First-principles data

BEEF-vdW on rev-vdW-DF2 geometries run on bare (10-10)-oriented AlN surface, ordered monolayer of the phosphonic acid C12H24F3O3P (R-PO(OH)2 → RPO3H* + H*, R = 12,12,12-trifluorododecyl, H* on a surface anion) (remark: not checked against measurements; a small difference, which magnifies errors; at one density or more, protons moved, so the layer isn't quite the equation's product; at one density or more, the molecules pull a cation off the surface, and may etch it) finished: differential reaction energy per molecule from 3.24 to 4.32 molecules/nm² (negative = favorable) = -2.8 eV
rev-vdW-DF2//r2SCAN+rVV10 run on 4H-SiC(0001), with one H on each top Si atom, etch step (*C)3Si• + Cl2(g) → (*C)3SiCl + Cl(g) (the dangling bond taking Cl from Cl2), 0.98 nm² cell (remark: not checked against measurements; on the hexagonally stacked one of this polytype's two terraces; without the halogen atom's spin-orbit coupling) finished: reaction energy from separated reactants to separated products = -2.00 eV, final-state energy relative to the separated reactants (products still adsorbed) = -2.38 eV
r2SCAN on r2SCAN+rVV10 geometries run on unsupported w-ZnO(10-10) film (P6_3mc, 6 cation layers), 2×1 cell, bare, doped with 1 In for Zn and 1 N for O per 34 Å² cell, dopants in the outermost cation layer (remark: not checked against measurements) finished: solution energy (taking up bixbyite In2O3 and NH3 and giving off wurtzite ZnO and H2O) = 1.644 eV per In, dopant-induced shift in the vacuum-level step ΔE_vac (dopant side minus far side) = -0.07 eV
RPBE//r2SCAN+rVV10 run on uncovered GaN (10-10) crystal face, etch step CCl4(g) → CCl3 (on 2 Ga) + Cl (on 1 Ga), where the CCl3 is held only through its Cl, with no bond from its C to the surface (CCl4 breaking its C-Cl bond), 0.99 nm² cell (remark: not checked against measurements; a far lower form of the product probably exists; the path was followed in a higher electronic state) finished: product energy relative to the separated reactants = 0.50 eV
harmonic transition-state theory on rev-vdW-DF2 run on splitting of surface-bound SiCl2I into surface-bound SiClI and one chlorine adatom on the molybdenum/silicon-terminated (110) face of tetragonal MoSi2 (remark: this method missed its lab check on barriers) finished: log10 of the reverse rate coefficient in s⁻¹ per surface site at 300 °C, for unit coverages of the reacting species = 9.8
transition-state theory with Eckart tunneling on r2SCAN-D4//ωB97X-D3(BJ) run on oxidative addition of CH3OH to Rh(C2H4)2(acac) in the gas phase, giving RhH(C2H4)2(CH3O)(acac), acac: acetylacetonate (remark: the same calculation in ωB97M-V missed its lab check on rates; may be far slower at low pressure) finished: log10 k at 100 °C (high-pressure limit, k in cm³ molecule⁻¹ s⁻¹) = -31.8, log10 k at 200 °C (high-pressure limit, k in cm³ molecule⁻¹ s⁻¹) = -28.2, log10 k at 300 °C (high-pressure limit, k in cm³ molecule⁻¹ s⁻¹) = -25.8, log10 k at 400 °C (high-pressure limit, k in cm³ molecule⁻¹ s⁻¹) = -24.0
ωB97M-V/SMD//B3LYP-D4 run on the aqueous cleavage of the Zr-O bond of Zr(OSiH3)2(OH)-OSiH3 (a cluster model of a silicate of Zr) by H2O2 (keeping its O-O bond), 3 further explicit waters, etchant at 1 mol/L, a path on which the metal first binds the new group (remark: this method missed its lab check; the change with temperature is unreliable; the metal has fewer neighbors than in many solids, so may react far more easily than its film; the metal may hold too few waters; ωB97M-V's barriers on metals are below measured ones; forms with a further bridge, which can be much lower, were left out) finished: ΔG‡ at 80 °C (maximum rise in G from the reactants or any prior minimum) = 38.3 kJ/mol, log10 of the pseudo-first-order Eyring rate constant per bond in s⁻¹ at 80 °C and 1 mol/L etchant = 7.2
HISS run on rhombohedral perovskite LaAlO3, H_{i} defect, net spin 1 μB at charge 0 and 0 μB at charge -1 (remark: one charge is never the lowest (negative U)) finished: configuration-coordinate difference ΔQ between the q = 0 and q = -1 equilibrium geometries = 2.39 amu^½ Å, largest atom displacement on changing charge state, 0/-1 = 0.72 Å